Compound  Theory  Work of separation [J/m²]  Shortest distance across [Å]  Interface dipole [eV]
AlGaAs2(100) [zincblende (110)] deposited on rhombohedral BaTiO3(11-20)  r2SCAN+rVV10  1.66  1.81  1.88